First-principles data

BaZnO2 [P3121] / r2SCAN / optical permittivity ε_opt: 3.87 / lowest optical phonon frequency at Γ: 76 1/cm / top of the phonon spectrum at Γ with the LO–TO correction applied: 626 1/cm
orthorhombic VCa3O6 [No. 36] / r2SCAN / d33,max: 3.0 pC/N / largest e33 over all crystal orientations: 0.35 C/m2 / max. clamped-film piezoelectric constant e31,f: 0.35 C/m2 / hydrostatic piezoelectric strain constant: 3.9 pC/N / algebraically smallest principal piezoelectric strain constant under a polar-axis field: -0.2 pC/N / highest piezoelectric charge constant in shear: 4.0 pC/N
rhombohedral Ag3K3P2 [No. 166] / r2SCAN+rVV10 / B0: 31 GPa
monoclinic Cu2SiSe3 [No. 9] / HSE06 / a-axis lattice thermal conductivity at 300 K (BTE, HSE06): 1.93 W/(m·K) / bb component of the lattice thermal conductivity tensor at 300 K (BTE with HSE06 force constants): 1.88 W/(m·K) / c-axis lattice thermal conductivity at 300 K from the Boltzmann transport equation with HSE06: 2.21 W/(m·K) / Λ50 at 300 K (phonon BTE, HSE06): 70.7 nm / orientation-averaged phonon thermal conductivity at 300 K excluding phonon-isotope scattering (BTE with the HSE06 hybrid functional): 1.97 W/(m·K) / 4ph share of the total scattering rate of heat-carrying phonons at 300 K (HSE06 phonon BTE): 14.8 %
rhombohedral MgTiVP3O12 [No. 161] / r2SCAN+U / mass per unit volume: 3.13 g/cm^3 / ΔE vs. competing phases: 9 meV per atom
trigonal VCa2O3 [No. 164] / HSE06 / calculated bandgap energy: 3.06 eV
rhombohedral BiTlSe2 [No. 166] / HSE06 / calculated minimum vertical gap between the valence and conduction bands: 0.50 eV
orthorhombic MgSiAsP [No. 24] / r2SCAN+rVV10 / total (electronic + ionic) dielectric constant: 10.4
chalcopyrite GaLiTe2 / HSE06 / a-axis lattice thermal conductivity at 300 K (BTE, HSE06): 5.95 W/(m·K) / bb component of the lattice thermal conductivity tensor at 300 K (BTE with HSE06 force constants): 5.95 W/(m·K) / c-axis lattice thermal conductivity at 300 K from the Boltzmann transport equation with HSE06: 8.44 W/(m·K) / Λ50 at 300 K (phonon BTE, HSE06): 137.6 nm / orientation-averaged phonon thermal conductivity at 300 K excluding phonon-isotope scattering (BTE with the HSE06 hybrid functional): 7.00 W/(m·K) / 4ph share of the total scattering rate of heat-carrying phonons at 300 K (HSE06 phonon BTE): 18.8 %
monoclinic AgRbPS3 [No. 12] / r2SCAN / shear modulus: 9 GPa / elastic modulus: 22 GPa
monoclinic CaGeSe2 [No. 6] / r2SCAN+rVV10 / B0: 43 GPa
triclinic Ga2BaSe4 [No. 1] / HSE06 / V/N: 29.6 A^3/atom
tetragonal HgAg2GeSe4 [No. 82] / r2SCANh / calculated bandgap energy: 0.81 eV
cubic Pt2Y2O7 [No. 227], gap: HSE06, wavelength: 275, thickness: 500 / r2SCAN with independent particles and HSE06's gap, where absorption reaches 1 per μm (remark: by direct transitions alone, 0.58 eV above the indirect gap) / threshold energy hν for an absorption coefficient of 1 per micron: 3.77 eV
Sr3AsP2 [P-62m] / r2SCAN / r2SCAN λep at a hole doping of 0.1 h⁺/atom: 0.28 / logarithmic average frequency of the Eliashberg function α²F(ω) from r2SCAN with 0.1 doped holes per atom: 13.3 meV / r2SCAN-based critical temperature for superconductivity in anisotropic theory under p-type doping of 0.1 holes per atom: 0.0 K / r2SCAN-calculated critical temperature for superconductivity at a hole doping level of 0.1 per atom: 0.0 K
tetragonal RhKAs [No. 129] / linear response in r2SCAN / total EPC strength: 0.34
(01-15) rhombohedral Sn4NaSe8 surface [No. 166] / r2SCAN+rVV10 / surface energy σ: 0.34 J/m^2
orthorhombic CuLaBaS3 [No. 62] / perturbation theory (r2SCAN) / optical dielectric constant (AMSET input): 6.6
hexagonal GaLuO3 [No. 185] / r2SCAN+rVV10 (remark: without LO-TO splitting) / highest Γ-point phonon frequency: 726 1/cm
(111) orthorhombic Fe5B2 surface [No. 65] / r2SCAN+rVV10 / surface energy σ: 2.87 J/m^2
tetragonal HgAg2SiTe4 [No. 121] / r2SCAN+rVV10 / B0: 48 GPa
tetragonal Ta3Si2 [No. 127] / r2SCAN / width of the photon-energy interval showing hyperbolic behaviour: 0.00 eV / C*ab: 6 / lightness index L*: 79 / a* (redness/greenness): -1 / CIE b*: 6 / minimum principal-axis plasma energy ħω_p,min: 2.99 eV
orthorhombic Pt8Ca2Si [No. 38] / r2SCAN / shear modulus: 60 GPa / elastic modulus: 160 GPa
(100) antiferrodistortive TiSrO3 surface / r2SCAN+U / surface energy σ: 1.20 J/m^2